Calculated properties

partially Br-substituted Ge(110):H (one H per top Ge atom, 4.4 H nm⁻² exchanged for Br), reaction H(surface) + 1/2 Br2(g) → Br(surface) + 1/2 H2(g), surface area of 1.36 nm² per cell
functional: r2SCAN+rVV10
remark: this method missed its lab check on metals
integral reaction energy at this coverage, averaged from zero coverage: -1.38 eV